Calculated properties

BaZnSb2 (space group #139)
functional: r2SCAN+rVV10
unscreened plasma energy of free electrons: 3.46 eV
least unscreened plasma energy over polarisations: 0.72 eV
lowest plasmon: 11.79 eV
sunlight absorbed by an opaque piece: 54 %
daylight through a 10 nm film: 51 %
width of hyperbolic range: 1.14 eV